RuVO4 (Cmmm) by PET-OMAD-S (machine-learned potential) => atomic volume 9.9 Å3/atom